Zn₃In₂Te₆ (space group R3) by DFT-r2SCAN -> bulk modulus 34 GPa
Cu(C₄H₄N₂)(NO₃)₂·2H₂O (space group C2/c) by r2SCAN+rVV10 -> net moment 0.0 μB/atom
K2CuP (space group Cmcm), (110) surface by r2SCAN+rVV10 -> surface energy 0.5 J/m2
Tb₃Te₄ (space group Pbam) by DFT-r2SCAN -> volume 34 Å³/atom
Hf6CoGa2 (space group P-62m) by DFT-r2SCAN (remark: the magnetic order is undecided) -> net moment 0.0 μB/atom
Th6Mn23-type Zr₆Fe₂₃ by DFT-r2SCAN -> energy of formation -0.1 eV/atom
C₆H₁₄N₄ (space group P2₁/c) by DFT-HSE06 -> calculated band gap 5.5 eV
NbRhSb (space group F-43m) by DFT-r2SCAN -> volume 20 Å³/atom
KLiTe (space group P4/nmm) by the RPA on the bulk modulus (on r2SCAN's orbitals) -> bulk modulus by the RPA 23.1 GPa
BaMg₂P₂ (space group P3̄m1) by r2SCAN0 -> calculated band gap 2.6 eV
Co₂VSe₃ (space group P6₃/mmc) by DFT-r2SCAN (remark: the magnetic order is undecided) -> largest atomic moment 2.11 μB, magnetisation 0.00 T, size of the spin polarisation at Fermi level 0.00 %
full-Heusler Co₂MnGa by DFT-r2SCAN -> bulk modulus 194 GPa
La₂Ni (space group C2/m) by DFT-r2SCAN -> volume 28 Å³/atom
TaCoSi (space group Pnma) by DFT-r2SCAN -> shear modulus 150 GPa, Young's modulus 377 GPa
Li₂Pd(112̄1) (space group P6/mmm) by DFT-r2SCAN -> surface energy 0.8 J/m2
HfMoN₂ (space group P6₃/mmc) by DFT-HSE06 -> density 11.76 g/cm³
hexagonal Li₃P (space group P6₃/mmc) by DFT-r2SCAN -> density 1.47 g/cm³, energy above competing phases -114 meV/atom, cohesive energy 2.83 eV/atom; vs measured: density = 1.43 g/cm³ (hexagonal)
zincblende BePo by DFT-HSE06 -> calculated least direct gap 2.53 eV, calculated band gap with spin-orbit coupling 1.37 eV
MnRh₄ (space group I4/m) by DFT-r2SCAN -> density 11.29 g/cm³, energy above competing phases 13 meV/atom, cohesive energy 5.17 eV/atom, states at Fermi level 1.15 per eV per atom
Mn2SbO2(AsO4) (space group Pnma) by DFT-HSE06 -> volume 14 Å³/atom
Mn₇Fe(111) (space group Fm3̄m) by DFT-r2SCAN -> surface energy 1.8 J/m2
ordered MgSiAs₁.₅P₀.₅ (space group C2) by diffusion Monte Carlo on cohesion (with LDA's fixed nodes, against r2SCAN) -> correction by diffusion Monte Carlo to the cohesive energy -0.02 eV per atom
La2GdO3 (space group Immm), (001) surface by DFT-r2SCAN -> work function 2.4 eV
Sc₅Te₃ (space group P6₃/mcm) by DFT-r2SCAN -> net moment 0.0 μB/atom